First-principles data

TiVCSi (space group P3̄m1, #164), -2.4% uniaxial strain along [0001] / PET-OMAD-S (machine-learned potential) / energy relative to the unstrained cell 5.831 meV/atom / uniaxial stress, positive in tension -6.463 GPa
In₃Ga₂P₄As (space group I4̄m2, #119) / GFN1-xTB (tight binding) / shear modulus (Hill average) 26.43 GPa / Young's modulus (Hill average) 70.24 GPa / elastic constant C11 111.9 GPa / elastic constant C12 36.14 GPa / elastic constant C13 55.61 GPa / elastic constant C33 96.37 GPa
Hg₃ZnS₂Se₂ (space group Cmm2, #35), -3% uniaxial strain along [100] / mBEEF / energy relative to the unstrained cell 6.369 meV/atom / uniaxial stress, positive in tension -2.268 GPa
FePb₂SeTe₂ (space group C2/m, #12) / DFT-HSE06 / magnetic moment 0.00 μB per atom